First-principles data

formula  case  theory  remark  rigid dissociation energy for loss of neutral F (no atoms relaxed) [eV]
H-terminated Si(111) (one H per surface Si) after addition of 0.9 HF per nm²  recoil ejection of F from the surface, outermost F atom with 1 F-Si bond to the surface, recoil along the outward surface normal, 1.15 nm² cell, 0 K  r²SCAN+rVV10 on r²SCAN geometries  the same calculation in r2SCAN missed its lab check on differences between elements' cohesive energies  5.87